CsAsF₆ in No. 148 was studied in r2SCAN+rVV10, where its density equals 4.15 g/cm³, its energy above competing phases equals -294 meV/atom and its cohesive energy equals 3.85 eV/atom.
Within r2SCANh, BeSn₇Nb₈O₂₈ in No. 5 (spin-restricted) is found to have a density of 5.35 g/cm³.
Within r2SCAN+rVV10, Na₆Ca₃U₂O₁₂ in No. 5 is found to have a density of 4.79 g/cm³, an energy above competing phases of 41 meV/atom and a cohesive energy of 5.39 eV/atom.
HoPtIn in No. 189 was studied in GGA-PBEsol, where its density equals 12.63 g/cm³, its energy above competing phases equals -69 meV/atom and its states at Fermi level equals 0.79 per eV per atom.
Ce2OsSi in R3m was studied in r²SCAN, where its density equals 10.05 g/cm³, its energy above competing phases equals 46 meV/atom and its cohesive energy equals 5.71 eV/atom.
RbHf₂(AsO₄)₃ in No. 167 was studied in r²SCAN, where its density equals 4.88 g/cm³, its energy above competing phases equals -41 meV/atom and its cohesive energy equals 5.43 eV/atom.
RhTe₇Se₃₂ in No. 1 was studied in r2SCAN+rVV10, where its density equals 4.85 g/cm³, its energy above competing phases equals 131 meV/atom, its cohesive energy equals 2.65 eV/atom and its states at Fermi level equals 0.12 per eV per atom.
Within r2SCAN+rVV10, vulcanite CuTe in Pmmn is found to have a density of 6.99 g/cm³, a cohesive energy of 3.39 eV/atom and a states at Fermi level of 0.355 per eV per atom. Measurements on it find a density of 7.09 g/cm³ (orthorhombic, 298 K) and a cohesive energy of 3 eV per atom (heats of formation).
Within r²SCAN, Ga2GeO5 in Cmcm is found to have a density of 5.67 g/cm³, an energy above competing phases of 56 meV/atom and a cohesive energy of 4.90 eV/atom. In the lab, Ga2GeO5 (Pnnm) shows a density of 4.98 g/cm³.
tapiolite FeTa₂O₆ was studied in r²SCAN, where its density equals 8.21 g/cm³, its energy above competing phases equals -14 meV/atom and its cohesive energy equals 6.92 eV/atom. Experimentally, it has a density of 7.9 g/cm³ (tapiolite).
Zn₃Bi₄Sb₂ in No. 2 was studied in GGA-PBEsol, where its density equals 9.01 g/cm³, its energy above competing phases equals 113 meV/atom and its states at Fermi level equals 0.39 per eV per atom.
α-EuB₂O₄ was studied in r²SCAN, where its density equals 4.62 g/cm³, its energy above competing phases equals 11 meV/atom and its cohesive energy equals 6.57 eV/atom. As measured, it has a density of 4.61 g/cm³.
Within r²SCAN, YSc₃O₆ in No. 206 is found to have a density of 4.21 g/cm³, an energy above competing phases of 33 meV/atom and a cohesive energy of 7.15 eV/atom.
NaAg₃TiTe₄ in No. 215 was studied in r2SCAN+rVV10, where its density equals 5.39 g/cm³ and its cohesive energy equals 3.33 eV/atom.
Within r²SCAN, Pd₂In in No. 62 is found to have a density of 10.97 g/cm³, an energy above competing phases of -10 meV/atom, a cohesive energy of 4.09 eV/atom and a states at Fermi level of 0.42 per eV per atom.
NiGa₇Mo₈O₃₂ in No. 42 was studied in r2SCAN+U, where its density equals 5.94 g/cm³ and its energy above competing phases equals 33 meV/atom.
ScPtBi in F-43m was studied in r2SCAN+rVV10, where its density equals 11.04 g/cm³, its cohesive energy equals 5.31 eV/atom and its states at Fermi level equals 0.007 per eV per atom.
Within r²SCAN, Ac₂SnTe in No. 123 is found to have a density of 7.43 g/cm³, a cohesive energy of 4.53 eV/atom and a states at Fermi level of 0.238 per eV per atom.
Ba₃Mn₂RuO₉ in No. 166 was studied in r²SCAN, where its density equals 6.39 g/cm³, its energy above competing phases equals 35 meV/atom and its cohesive energy equals 5.36 eV/atom.
BaAg2 in Imma was studied in LDA, where its density equals 7.69 g/cm³, its energy above competing phases equals -25 meV/atom and its states at Fermi level equals 0.34 per eV per atom.
GeSiO₄ in No. 82 was studied in r²SCAN, where its density equals 2.99 g/cm³, its energy above competing phases equals 58 meV/atom and its cohesive energy equals 5.65 eV/atom.
B2 LuAu in Pm-3m was studied in r²SCAN, where its density equals 14.31 g/cm³, its cohesive energy equals 4.76 eV/atom and its states at Fermi level equals 0.45 per eV per atom.
PrLuSe3 in Cmcm was studied in r2SCAN+rVV10, where its density equals 7.06 g/cm³ and its energy above competing phases equals -8 meV/atom.
Within r2SCAN+rVV10, Li₂ZnCl₄ in No. 62 is found to have a density of 2.64 g/cm³, an energy above competing phases of -2 meV/atom and a cohesive energy of 3.28 eV/atom.
Within r2SCAN+rVV10, KPt₂S₃ in No. 164 is found to have a density of 6.41 g/cm³, an energy above competing phases of -29 meV/atom and a cohesive energy of 4.49 eV/atom. Experiment gives KPt2S3 (phase not stated) a density of 6.44 g/cm³ (288 K).
Hf₂In₅ in No. 127 was studied in r2SCAN+rVV10, where its density equals 9.65 g/cm³, its energy above competing phases equals -42 meV/atom, its cohesive energy equals 4.06 eV/atom and its states at Fermi level equals 0.46 per eV per atom.
Nd₂MnGaO₆ in No. 14 was studied in r²SCAN, where its density equals 7.19 g/cm³ and its energy above competing phases equals 4 meV/atom.
CaPt2Al2 in P4/nmm was studied in r²SCAN, where its density equals 8.72 g/cm³, its energy above competing phases equals 7 meV/atom, its cohesive energy equals 5.23 eV/atom and its states at Fermi level equals 0.49 per eV per atom.
ScTiAs in No. 139 was studied in r²SCAN, where its density equals 5.19 g/cm³, its energy above competing phases equals 11 meV/atom, its cohesive energy equals 4.97 eV/atom and its states at Fermi level equals 0.55 per eV per atom.
LaNi₅P₃ in No. 63 was studied in r²SCAN, where its density equals 7.25 g/cm³, its energy above competing phases equals -66 meV/atom, its cohesive energy equals 5.00 eV/atom and its states at Fermi level equals 0.64 per eV per atom.
Hg₄MnGa₂Te₈ in No. 119 was studied in r2SCAN+rVV10, where its density equals 6.85 g/cm³, its energy above competing phases equals 12 meV/atom and its cohesive energy equals 2.46 eV/atom.
Zr₁₀C₉ in No. 15 was studied in r²SCAN, where its density equals 6.46 g/cm³, its energy above competing phases equals 0 meV/atom, its cohesive energy equals 7.59 eV/atom and its states at Fermi level equals 0.22 per eV per atom.